First-principles data

crystal & case & functional & remark & result \\
\hline
amorphous InGaZnO$_4$ & O atom (neighbours Ga at 1.91 Å (which has 4 O), Ga at 1.94 Å (4 O), In at 2.20 Å (5 O), Zn at 2.24 Å (4 O); 3.59 Å from the defect) at an O vacancy (charge 0; the missing O was bonded to 1 In, 1 Ga and 2 Zn; nearest metals Ga at 1.7 Å, Zn at 1.8 Å, Zn at 2.3 Å, In at 2.4 Å and Zn at 3.2 Å) & HSE06 on r²SCAN geometries & such values missed their lab check; a learned potential made the glass & quadrupole coupling C_Q of ¹⁷O 3.27 MHz; field-gradient asymmetry η 0.83 \\
amorphous phase of In-Ga-Zn-O with 4:2:3 cation stoichiometry & O atom (bonded to 2 In, 1 Ga and 1 Zn; 3.04 Å from the defect) at interstitial H (charge -1; as H on metal; nearest metals Zn at 1.8 Å, In at 1.9 Å, Zn at 3.0 Å, Zn at 3.1 Å and In at 3.2 Å) & HSE06 on r²SCAN geometries & such values missed their lab check; a learned potential made the glass; usually not the lowest form at this charge & quadrupole coupling C_Q of ¹⁷O 2.73 MHz \\